With MS0, we obtain for Mn(Cr) in Cr₂Rh [Fd3̄m] (1/16 substitution) an energy of substitution of 0.07 eV.
With GGA-PBEsol, we obtain for P(Te) in PtSeTe [P2₁/m] (P doping level: 25%) an electronic density of states near the Fermi level (within about 0.4 eV) of 0.273 states/eV per atom.
With GGA-PBEsol, we obtain for HfZr₇V₆Fe₆W₄ [R3m] a ΔHf of -0.14 eV/atom.
Calculations on neutral Vac(Cd) in Cs₂CaCd₂S₄ [C2/m] (36-atom simulation cell, with respect to the elemental phases) with r2SCAN+rVV10 yield a formation energy of 3.80 eV.
With MACE-MPA-0 (machine-learned potential), we obtain for Ag(Au) in Nb₃Au [P4/mmm] (1/8 substitution) an energy of substitution of 0.85 eV.
With GGA-PBEsol, we obtain for YTaGe [P4/nmm] (remark: without LO-TO splitting) a highest phonon wavenumber at q = 0 (without LO–TO splitting) of 211 cm⁻¹.
Calculations on the (010) surface of Mg2Zn3SSe4 [Cm] (8.1 Å film) with HSE yield a calculated Eg of 3.35 eV.
Calculations on Hg4SeS3 [Cm] with GGA-PBEsol yield a Debye temperature from elastic constants of 157.6 K.
Calculations on the (112̄0) face of Ca₂Zn₂SiGe [P6̄m2] (8.4 Å thick film) with GGA-PBEsol yield a surface energy per unit area of 1.19 J m⁻².
With r2SCAN+D3(BJ), we obtain for Sc2S3 [Fddd] a ΔHf of -2.31 eV/atom. Experimentally, it has a formation enthalpy of -1171.5 kJ/mol, or -2.4284 eV/atom (298 K).
Calculations on neutral Vac(Pd) in PdCuSn₄ [Fmmm] (supercell of 24 atoms) with optB88-vdW yield an electronic density of states near the Fermi level (within about 0.4 eV) of 0.431 states/eV per atom.
With GGA-PBEsol, we obtain for Cs₂UI₆ [P3̄m1] (remark: doubtful: the gap is so narrow that the bands may be crossed or inverted) a calculated Eg of 0.05 eV.
Calculations on the (112̄0) face of ordered Rb₀.₅K₂.₅As [P3m1] (14.4 Å thick film) with HSE yield an electron affinity of 2.04 eV.
With r²SCAN, we obtain for Y₂Pd₄InGe₃ [C222] a lattice parameter along the a axis of 5.828 angstrom, a b-axis lattice constant of 5.869 angstrom and a c-axis lattice parameter of 11.05 angstrom.
With MS-PBEl, we obtain for Pb(Ta) in Ta₂Si [I4/mcm] (1/16 substitution) (remark: doubtful: it includes the strain energy of another functional's geometry) an energy of substitution of 3.62 eV.
With HISS, we obtain for Fe₆Co₅Pd [P3̄m1] (remark: doubtful: the cells may be in different spin or electronic states, so their differences needn't come from the stated change) an electronic density of states near the Fermi level (within about 0.4 eV) of 0.309 states/eV per atom, a near-EF spin polarization of -38.85 % and a highest spin moment of any atom of 3.565 μ_B.